r2SCAN+rVV10 predicts that Ba$_2$HfTe$_2$Se$_2$ (I4/mmm) has a calculated E$_g$ (direct) of 0.47 eV.
r2SCAN+D4 predicts that SbIO$_2$F$_4$ (P$\bar{1}$) has an electric field gradient V$_{zz}$ at the I site of -191.42 10²¹ V/m², an iodine quadrupole asymmetry parameter of 0.26 and a highest ¹²⁷I NQR frequency of 942.6 MHz.
r2SCAN gives CaSb$_2$Te$_4$ (R$\bar{3}$m) a high-frequency relative permittivity of 17.19.
r2SCAN+U gives CdNiF$_6$ (P312) (temperature: 300) a r2SCAN Boltzmann-transport lattice thermal conductivity κ$_l$ along the best-conducting direction at 300 K of 3.52 W/(m·K), a lattice thermal conductivity along the least conductive direction at 300 K (r2SCAN) of 1.85 W/(m·K), a κ$_L$,max/κ$_L$,min (r2SCAN, 300 K) of 1.9, an average LTC at 300 K excluding isotope scattering, from r2SCAN Boltzmann transport calculations of 2.41 W/(m·K), an average phonon linewidth-to-frequency ratio at 300 K from the Boltzmann transport equation with r2SCAN of 5.3 % and a fraction of the phonon thermal conductivity carried by interband tunneling at 300 K (r2SCAN BTE) of 13 %.
PET-OMat gives NdZn (Pm-3m) a thermal pressure coefficient at 300 K from a machine-learning potential of 2.29 MPa/K.
HSE06 predicts that ScI2F (Immm) has a calculated E$_g$ (direct) of 2.78 eV.
r2SCAN predicts that PdGeS (Pbca) has a calculated E$_g$ (direct) of 0.52 eV.
PBEsol predicts that Mg$_3$Pd$_4$Ga (Im$\bar{3}$m) (wavelength: 633, thickness: 10) has a b* of 11, a CIELAB chroma C*$_{ab}$ of 13, a flat-surface solar absorptance of 27 %, a T$_{vis}$ (daylight, 10 nm thick film) of 48 %, a hyperbolic window width ΔE of 0.00 eV and a reflectivity difference ΔR between polarisations at λ = 633 nm of 0 points.
r2SCAN with spin-orbit coupling gives Zn$_3$PoBr$_4$ (P1) a CBM Rashba splitting parameter calculated with r²SCAN of 0.87 eV Å, a proportion of conduction band edge spin polarization along one axis, r2SCAN meta-GGA of 58 %, an overall proportion of CBM spin polarization along one axis from r2SCAN of 58 % and a r2SCAN VBM valley splitting of 0.000 meV.
phonons alone in PBEsol, at 300 K gives MgZrIr$_2$ (Fm$\bar{3}$m) an electron λ$_{mfp}$(300 K) of 88.5 nm.
r2SCAN gives Li$_2$CaF$_4$ (I4/mmm) an E$_{form}$ of -3.57 eV per atom.
r2SCAN predicts that NaLaS2 (R-3m) (remark: without LO-TO splitting) has a highest Γ-point phonon frequency of 248 1/cm.